Simulation summary

| Formula | System | Theory | Remark | Result |
|---|---|---|---|---|
| amorphous SiO2 with 4.1 OH per nm² | etch step (*O)3Si(OH) + FNO(g) → (*O)3SiF + OH(NO)(g) (FNO replacing OH), at a site where one Si atom starts bonded to O at 1.59, O at 1.61, O at 1.64, O at 1.65 Å, 1.45 nm² cell | transition-state theory on ωB97M-V//r2SCAN+rVV10 | r2SCAN+rVV10 missed its lab check on barriers; a lower path may exist; one patch of a glass that a learned potential made; one site of one small amorphous model; the saddle may be that of another motion; the surface is metastable, as it has a lower form | log10(rate/s⁻¹) per free site, from the gas at 1 Torr and 25 °C -4.8; log10(rate/s⁻¹) per free site, from the gas at 1 Torr and 250 °C -2.6; log10(rate/s⁻¹) per free site, from the gas at 1 Torr and 600 °C -1.2; log10 k (k in s⁻¹) at 25 °C, starting from the adsorbed state -0.2; log10 k (k in s⁻¹) at 250 °C, starting from the adsorbed state 4.7; log10 k (k in s⁻¹) at 600 °C, starting from the adsorbed state 7.3 |
| strained Si(001)-2x1:Cl (+3.0% in-plane, negative for compression) | reaction SiH4(g) + Cl* → H* + SiH3Cl(g) (exchange with a surface group; the two bonds swap partners) at a surface Si atom, slab model with a 2.51 nm² lateral cell | transition-state theory on ωB97M-V//r2SCAN+rVV10 | not checked against measurements | log10(rate/s⁻¹) per free site from the gas at 1 Torr, 400 °C -7.8; log10(rate/s⁻¹) per free site from the gas at 1 Torr, 600 °C -5.3; log10(rate/s⁻¹) per free site from the gas at 1 Torr, 800 °C -3.6; log10(rate/s⁻¹) per free site from the gas at 1 Torr, 1000 °C -2.5 |